Calculated properties

compound & space group & case & method & remark & result \\
\hline
O6SnSr2Zr & P4/mmm & - & RPBE & doubtful: it includes the strain energy of another functional's geometry & energy relative to the Amm2 structure -0.11 meV/atom \\
ClLaTe & P63mc & - & PBE+D3(BJ) & doubtful & birefringence (extraordinary less ordinary index) 0.068 \\
AlNbO6Pb2 & P4/mmm & [110] axis strained uniaxially by +2% & PET-MAD-S 1.6 (machine-learned potential) & - & volume 12.3 Å³/atom \\
Y4ZnAs4O & P-43m & - & PBEsol & - & volume 21.5 Å³/atom \\
ordered W0.5Mo0.5Te2 & - & sheet & PBE0@PBE & - & electron affinity 2.94 eV \\
ordered Sn0.25Si0.75O2 & Cmmm & [100] axis strained uniaxially by +1.2% & rigid-ion Morse (force field) & - & energy relative to the unstrained cell 1.391 meV/atom; uniaxial stress, positive in tension 3.987 GPa \\
B2NP & R3m & +1.5% biaxial strain in the (0001) plane & RPBE & - & volume 9.2 Å³/atom \\
Al6As3PSb2 & Cm & - & PET-OMAD-S (machine-learned potential) & - & volume 24.3 Å³/atom \\